Computed values

r2SCAN predicts that CsPtF₆ in R3̄m, no. 166 (-3% axial strain in the [11̄00] direction) (remark: doubtful: the cells may differ in a second way, such as a distortion that only some of them made, so their differences needn't come from the stated change) has a shortest distance from Cs to its first shell of neighbours of 2.972 Å and a longest distance from Cs to its first shell of neighbours of 3.247 Å.